When C₁₉H₃₁ClN₂O (P1) is calculated with r2SCAN+rVV10 shifted to the HSE06 gap, the principal refractive index at 589 nm (16° from b) is 1.59, the refractive index at 589 nm in a direction 25° from the a axis is 1.68 and the refractive index at 589 nm at 24° to the c axis is 1.72.
When TlP₄N₇ (Pmn2₁) is calculated with r2SCAN shifted to the HSE06 gap, the refractive index at 589 nm for light polarized along a is 2.21, the RI at 589 nm (along b) is 2.17 and the refractive index along the c axis at 589 nm is 2.16.
We ran r2SCAN+rVV10 shifted to the HSE06 gap on RbBaVSe4 (P21/m) and found that its refractive index at 589 nm at 41° to the c axis is 2.72, its refractive index at 589 nm in a direction 21° from the a axis is 3.20 and its RI at 589 nm (along b) is 3.23.
When NpGa₂InCl₆ (R3) is calculated with r2SCAN+rVV10 shifted to the HSE06 gap, the n⊥c (λ = 589 nm) is 2.02 and the refractive index along the c axis at 589 nm is 2.09.
We ran r2SCAN shifted to the HSE06 gap+SOC on Cd₂SbAt (I4̄2d) and found that its n⊥c (λ = 589 nm) is 3.40 and its refractive index along the c axis at 589 nm is 3.73.
When Ir₂Ra₃H₁₂ (P3̄m1) is calculated with r2SCAN shifted to the HSE06 gap, the n⊥c (λ = 589 nm) is 2.04 and the refractive index along the c axis at 589 nm is 2.02.
We ran r2SCAN shifted to the HSE06 gap on FeSrOSe (Cmc2₁) and found that its refractive index at 589 nm for light polarized along a is 2.42, its RI at 589 nm (along b) is 2.19 and its refractive index along the c axis at 589 nm is 2.25.
When K3Ti(O2)2F3 (Cmcm) is calculated with r2SCAN shifted to the HSE06 gap, the refractive index at 589 nm for light polarized along a is 1.69, the RI at 589 nm (along b) is 1.62 and the refractive index along the c axis at 589 nm is 1.50.
When CdBi₄S₇ (Cm) is calculated with r2SCAN shifted to the HSE06 gap+SOC, the refractive index at 589 nm at 31° to the c axis is 4.11, the refractive index at 589 nm in a direction 15° from the a axis is 4.45 and the RI at 589 nm (along b) is 4.63.
When C₅H₆Br₂S₅ (P1̄) is calculated with r2SCAN+rVV10 shifted to the HSE06 gap, the refractive index at 589 nm in a direction 3° from the a axis is 1.77, the refractive index at 589 nm nearly normal to the ab plane is 2.49 and the principal refractive index at 589 nm (9° from b) is 2.78.
When PbTlRbBr₆ (P312) is calculated with r2SCAN+rVV10 shifted to the HSE06 gap, the n⊥c (λ = 589 nm) is 2.09 and the refractive index along the c axis at 589 nm is 2.04.
When CuKTeS₃ (Cmcm) is calculated with r2SCAN shifted to the HSE06 gap, the refractive index at 589 nm for light polarized along a is 4.09, the RI at 589 nm (along b) is 3.22 and the refractive index along the c axis at 589 nm is 2.36.
We ran r2SCAN+U shifted to the HSE06 gap on CeBaO₂Cl (P4mm) and found that its n⊥c (λ = 589 nm) is 1.83 and its refractive index along the c axis at 589 nm is 1.76.
We ran r2SCAN shifted to the HSE06 gap on LiP5 (Pna21) and found that its refractive index at 589 nm for light polarized along a is 3.55, its RI at 589 nm (along b) is 3.43 and its refractive index along the c axis at 589 nm is 3.52.
We ran r2SCAN+U shifted to the HSE06 gap on Fe₄NiZnO₈ (R3m) and found that its n⊥c (λ = 589 nm) is 2.29 and its refractive index along the c axis at 589 nm is 2.31.
When Cs2USe3 (C2/m) is calculated with r2SCAN+rVV10 shifted to the HSE06 gap, the refractive index at 589 nm normal to the ab plane is 2.20, the refractive index at 589 nm for light polarized along a is 2.33 and the RI at 589 nm (along b) is 2.34.
When K3CuS2 (R-3c) is calculated with r2SCAN+rVV10 shifted to the HSE06 gap, the n⊥c (λ = 589 nm) is 1.83 and the refractive index along the c axis at 589 nm is 2.03.
We ran r2SCAN shifted to the HSE06 gap on Li2La2Ti3O10 (I4/mmm) and found that its n⊥c (λ = 589 nm) is 2.22 and its refractive index along the c axis at 589 nm is 2.24.
We ran r2SCAN shifted to the HSE06 gap on Na₂EuCO₃F₃ (Pbca) and found that its refractive index at 589 nm for light polarized along a is 1.49, its RI at 589 nm (along b) is 1.67 and its refractive index along the c axis at 589 nm is 1.71.
When CdSO3 (P21/c) is calculated with r2SCAN shifted to the HSE06 gap, the refractive index at 589 nm at 46° to the c axis is 1.80, the RI at 589 nm (along b) is 1.84 and the refractive index at 589 nm in a direction 41° from the a axis is 1.86.
We ran r2SCAN+rVV10 shifted to the HSE06 gap on Li₂HfB₂O₆ (P3̄) and found that its n⊥c (λ = 589 nm) is 1.74 and its refractive index along the c axis at 589 nm is 1.67.
When SnZn₃S₂F₆ (P3̄m1) is calculated with r2SCAN shifted to the HSE06 gap, the n⊥c (λ = 589 nm) is 1.88 and the refractive index along the c axis at 589 nm is 1.82.
When Cs5AsP4Se12 (P42/m) is calculated with r2SCAN+rVV10 shifted to the HSE06 gap, the n⊥c (λ = 589 nm) is 2.60 and the refractive index along the c axis at 589 nm is 2.51.
When VRhMnSe₄ (P1) is calculated with r2SCAN shifted to the HSE06 gap, the principal refractive index at 589 nm (36° from b) is 3.47, the refractive index at 589 nm in a direction 39° from the a axis is 3.93 and the refractive index at 589 nm at 49° to the c axis is 4.18.